Calculated properties

DFT-HSE06 predicts that a B antisite on the N site in zinc-blende boron nitride (charge 0, spin 1, about Cs symmetry, nucleus: B with 4 B at 1.59 to 1.74 Å, part of the defect and with the most spin) (remark: the ground state is unsure) has a CQ(¹¹B) of -3.79 MHz, an asymmetry parameter η of 0.10, a Voronoi atomic spin population ρ of 0.724 electrons, a spin-up minus spin-down s occupation in the atom's PAW sphere of 0.019 electrons and a p-orbital spin population in the atom's PAW sphere of 0.542 electrons.